Simulation summary

[PET-OMAD-S (machine-learned potential)] WZr₂Si₂ (P4/mbm): stiffness matrix element C44 = 117.2 GPa, highest phonon frequency at q = 0 for the cell used in the calculation = 428.4 cm⁻¹, Voigt-Reuss-Hill Poisson ratio ν_VRH = 0.256, longitudinal acoustic velocity (polycrystalline average) = 5.858 km s⁻¹, shear sound speed (polycrystalline) = 3.353 km s⁻¹, Debye temperature ΘD from the average sound velocity = 434.2 K
[HSE06] Ba2CuGe2O7 (P-421m), (100) surface, 8.5 Å film: magnetization M = 0.08 μB per atom
[BEEF-vdW] Hf2Zr2N3 (P-1), neutral Zr vacancy, 28-atom cell, from the pure elements (remark: doubtful: it includes the strain energy of another functional's geometry): energy of formation = 2.83 eV
[HSEsol] GdZnAsO (P4/nmm), (100) surface, 7.9 Å film: largest on-site spin moment = 6.860 Bohr magnetons
[PET-OMat-S (machine-learned potential)] Cu₅Pt₇ (C2/m), (010) surface, t_film = 8.1 Å: surface energy = 1.89 J/m2
[HSE06] RbSb2Se4 (P-1): computed largest eigenvalue gap in the neighborhood of the Fermi level = 1.737 eV, computed energy of the lowest unoccupied state relative to the highest occupied state = 1.737 eV
[r2SCAN] CdSn3Se4 (R-3m), (10-10) surface, 4.8 Å film: ionization potential (IP) = 4.65 eV
[PET-MAD-S 1.6 (machine-learned potential)] In₉Rb₂Cs (I4̄m2): Debye temperature ΘD from the average sound velocity = 157.2 K
[WC] Sc₄Y (I4/m), (110) surface, t_film = 5.2 Å: computed electronic band gap = 0.00 eV
[r2SCAN] Rh₃Pu (Pm3̄m), neutral plutonium vacancy, simulation box of 32 atoms: DOS within ~0.4 eV of EF = 0.978 states/eV per atom, near-EF spin polarization = 21.32 %, net spin magnetic moment per cell = 25.43 Bohr magnetons, largest on-site spin moment = 4.222 Bohr magnetons
[r2SCAN] L12 Pt3In (Pm-3m), Ge substituting for Pt, 1 in 24 (remark: doubtful): ΔE_sub = -0.16 eV
[rVV10] CdPb₂O₂Cl₂ (C2/m): average volume per atom = 22.1 A^3/atom
[PBEsol] NbIr (Pnma): DOS within ~0.4 eV of EF = 0.728 states/eV per atom
[MACE-MPA-0+D3(BJ) (machine-learned potential)] Al₂In₆P₅As₃ (P1), iron replacing aluminum (next to 2 As and 2 P), 1/4 substitution: ΔE_sub = 1.68 eV
[r2SCAN] PdTiGe (P6₃mc), (112̄0) surface, t_film = 6.3 Å: computed electronic band gap = 0.00 eV
[OFR2] Zn₅Ag₂Au₅ (C2/m), neutral zinc antisite on the gold site (next to 2 Ag, 3 Au and 7 Zn), simulation box of 36 atoms (remark: doubtful): DOS within ~0.4 eV of EF = 0.288 states/eV per atom
[WC] InAlO3 (Pnma) (remark: doubtful: it includes the strain energy of another functional's geometry): formation energy = -2.33 eV/atom
[HSE06] InPd₇Sb₂As₂ (C2/m), phosphorus replacing arsenic, 1/8 substitution (remark: doubtful: it includes the strain energy of another functional's geometry): ΔE_sub = -0.15 eV
[r2SCAN] Ni₈Co₃Fe (P3̄1m), gold replacing nickel (next to 3 Fe and 9 Ni), 1/24 substitution: DOS within ~0.4 eV of EF = 0.941 states/eV per atom, near-EF spin polarization = -67.79 %, largest on-site spin moment = 3.115 Bohr magnetons
[HISS] LiSc2BiO6 (R3), Sb substituting for Bi, 25% Sb: computed largest eigenvalue gap in the neighborhood of the Fermi level = 4.902 eV, computed energy of the lowest unoccupied state relative to the highest occupied state = 4.902 eV
[PBEsol] AlB2-type NbB2 (P6/mmm), neutral C interstitial, 24-atom cell, Nb-rich: energy of formation = 6.22 eV
[PBEsol] Pd₆Sb₂P (P31m), neutral antimony antisite on the palladium site (12-fold site), simulation box of 27 atoms: DOS within ~0.4 eV of EF = 0.423 states/eV per atom
[PBEsol] Sc₄AsTe₂Se₂ (C2/m): computed electronic band gap = 0.00 eV
[PBEsol] Cu₅Ni₅Sc₂ (Pmmm), neutral scandium vacancy (next to 10 Cu and 8 Ni), simulation box of 24 atoms: DOS within ~0.4 eV of EF = 0.783 states/eV per atom